{"compound": "freestanding anatase (I41/amd) TiO2 (001) slab with 6 cation layers", "system": "2×2 cell, with 3 × (O replaced by 2 F) on each face per 57 Å² cell", "method": "r2SCAN on r2SCAN+rVV10 geometries", "remark": "not checked against measurements; these methods wrongly put other TiO2 phases below rutile", "energy relative to the bulk rutile (P42/mnm) phase and free HF and H2O at 0 K [meV per cation]": -181.5, "E_rel of the parent bulk (ref. bulk rutile, P42/mnm) [meV per cation]": -42.5}